Formula, Space group, System, Method, Net spin on all the Ca atoms [electrons], Net spin on all the Hf atoms [electrons], Net spin on all the N atoms [electrons], Net spin on all the O atoms [electrons]
monoclinic HfO₂, P2₁/c, "N_O–Ca_Hf center, defect charge -2, S = 1/2, O position (4 × Hf, d_avg = 2.20 Å), ~C1 point symmetry", PBEsol on HSE06 geometries, 0.03, 0.00, 0.74, 0.23